Computed values

| formula | symmetry | system | functional | remark | specific surface energy [J m⁻²] |
|---|---|---|---|---|---|
| WCoGe (10-10) | P-62m, hexagonal | 5.2 Å film | GGA-PBEsol | - | 2.69 |
| ordered In0.5Al0.5S (100) | I4/mcm, tetragonal | 3.9 Å film | SCAN+rVV10 | doubtful: it includes the strain energy of another functional's geometry | 0.40 |
| CaYS2 (11-20) | P63/mmc, hexagonal | 7.7 Å film | HSE06 hybrid DFT | doubtful: it includes the strain energy of another functional's geometry | 1.01 |
| ScAgZn2 (110) | Fm-3m, cubic | 4.5 Å film | r²SCAN+SOC | doubtful: it includes the strain energy of another functional's geometry | 1.19 |
| GaAl4As2Sb3 (010) | Cm, monoclinic | 6.3 Å film | r2SCAN meta-GGA | - | 0.72 |
| KNaTl2O2 (010) | Cm, monoclinic | 7.1 Å film | r2SCAN meta-GGA | - | 0.28 |
| Pb4SSeTe2 (010) | Cm, monoclinic | 11.0 Å film | vdW-DF3-opt1 | doubtful: it includes the strain energy of another functional's geometry | 0.51 |
| LaPtAuSi2 (100) | P4/nmm, tetragonal | 8.6 Å film | HSE06 hybrid DFT | doubtful: it includes the strain energy of another functional's geometry | 1.42 |
| sodium hexafluoroscandate (001) | P21/c, monoclinic | 12.2 Å film | DFT-LDA | doubtful: it includes the strain energy of another functional's geometry | 0.60 |
| Sr5AgZn4 | P4/mmm | (101) surface, 3.7 Å film | optPBE-vdW | doubtful: it includes the strain energy of another functional's geometry | 0.72 |
| ZrTiPdIn (110) | P4mm, tetragonal | 10.6 Å film | r2SCAN meta-GGA | - | 1.41 |
| MgScCu2Ga2 | P-3m1 | (11-20) surface, 6.4 Å film | HISS+SOC | doubtful: it includes the strain energy of another functional's geometry | 1.51 |